Simulation summary

V4CoIr3 (I4/mmm, No. 139) by r2SCAN → slope of ln(magnetic moment) vs. ln(volume) 4.31, K 247 GPa
Y6IrCu5 (Cmmm, No. 65) by r2SCAN → calculated bandgap energy 0.00 eV
MoFeCoNi (I-4m2, No. 119) by r2SCAN → calculated bandgap energy 0.00 eV
ordered ScZr0.5Ti0.5N2 (P2/m, No. 10) by r2SCAN → real part ε1 of the complex permittivity for 633 nm light -2.2, imaginary relative permittivity (2nk) at 633 nm 2.3
Zr3Pd2Zn (P4/mmm, No. 123) by r2SCAN → absorptive part of the interband relative permittivity at 3 eV 7.1, absorptive part of the interband relative permittivity at 5 eV 10
YZr2Si2 (P4/mbm, No. 127) by r2SCAN → L* 75, CIE a* 1, yellowness (b*) 3, CIE 1976 a,b chroma 4
PdAu3 (I4/mmm, No. 139) by r2SCAN → worst-axis resistivity scaling figure of merit ρ0 × λ 11.1 ×10⁻¹⁶ Ω m²
Pb2PaBr8 (C2/m, No. 12) by r²SCAN+rVV10 → total magnetic moment per atom 0.09 Bohr magnetons per atom